According to r2SCAN on HSE06 geometries, the Zr(Mg) defect in rock-salt magnesium oxide (charge state 0, S = 1, approximate D4h symmetry) has a sum of Mg atomic spin populations of 0.17 electrons, a sum of O atomic spin populations of 0.53 electrons and a sum of Zr atomic spin populations of 1.31 electrons.